DFT results

## Ag$_{2}$CuAl$_{2}$ (10-11) surface [No. 166], 9.9-Å-thick slab
DFT (PBEsol) results
WF: 4.20 eV

## Sc$_{4}$Rh$_{5}$In (110) surface [No. 123], 9.1-Å-thick slab
DFT (PBEsol) results
WF: 4.19 eV

## TiRhGe (11-20) surface [No. 194], 8.6-Å-thick slab
r2SCAN meta-GGA results
WF: 4.46 eV

## TiAu2Zn2 [Cmcm], (001) surface, 8.6 Å film
HSE06 hybrid DFT results
WF: 4.43 eV

## Mg$_{6}$Pt$_{2}$Ag (10-10) surface [No. 164], 15.9-Å-thick slab
WC results
WF: 2.95 eV

## YNiCu, (110) slab, film thickness ~9 Å, plane indexed on the ordered lattice, Ag replacing the outermost Cu atoms
DFT (PBEsol) results
WF: 3.67 eV

## TiIrGe (010) surface [No. 62], 5.9-Å-thick slab
r2SCAN meta-GGA results
WF: 4.43 eV

## ScV$_{2}$ (100) surface [No. 139], 7.9-Å-thick slab
DFT (PBEsol) results
WF: 3.25 eV